DFT results

Crystal  Space group  Case  Method  Remark  Ionization potential [eV]  experimental value
InGaAs2  P3m1, No. 156  (11-20) slab, 6.2 Å slab  DFT-r2SCAN  -  5.46  -
Ga2NAs  P3m1, No. 156  (11-20) slab, 7.3 Å slab  DFT-PBE  -  4.98  -
Hf2ZrS6  P-31m, No. 162  2D form, 1 ML  HSE06@PBE  -  6.91  -
Ca3BN3  P4/mmm, No. 123  (110) slab, 12.6 Å slab  HSE06@PBE  -  3.51  -
Mg2PCl  P-6m2, No. 187  (11-20) slab, 6.7 Å slab  DFT-PBEsol  -  4.92  -
potassium bismuth disulfide  -  (11-20)-oriented film, t ≈ 10 Å, outermost K atoms replaced with Ag  WC  -  5.28  -
Ga2AlSb3  P3m1  (11-20) surface, 4.4 Å film  HSE06@PBE  -  5.24  -
h-magnesium monoxide  -  (10-10) slab, 18.1 Å slab  HSE06@PBE  -  6.53  MgO (Fm-3m): ionisation energy = 9.1 eV (UPS)
CdV2O6  C2/m  (010) surface, 3.6 Å film  DFT-PBEsol  -  7.41  -
monoclinic aluminum orthoniobate  -  (100) slab, 5.8 Å slab  DFT-PBE  -  7.49  -
ScAlN2  P4/mmm, No. 123  (110) slab, 8.6 Å slab  DFT-HSE06  -  4.25  -
BiScSTe2  R3m  sheet, 1 layer  PBE+D3(BJ)  doubtful  5.74  -
zircon-type scandium orthoarsenate  I41/amd, No. 141  (110) slab, 4.8 Å slab  DFT-PBE  -  7.88  -
Hf3Se2S4  -  2D form  DFT-PBEsol  -  5.98  -
Y2Sc3N5  C2/m, No. 12  (100) slab, 19.0 Å slab  DFT-PBEsol  -  3.09  -
In5P2Sb3  Imm2  (100) surface, 4.4 Å film  HSE03  -  5.34  -